{"compound": "amorphous SiO₂ with 4.1 OH groups/nm²", "system": "C atom (in a molecule with no bond to the surface; bonded to 2 H, C and Si) of intact adsorbed Si(nPr)Cl3, adsorbed at an areal density of 0.69/nm²", "method": "HSE06 ΔSCF on r2SCAN+rVV10 geometries", "remark": "its lab check passed, but had no case like this; one small patch, and a learned potential made the glass; the surface is metastable, as it has a lower form", "C 1s core-electron binding energy (CEBE) from the adsorbate-free substrate's vacuum level on a scale anchored to one measured line [eV]": 289.88}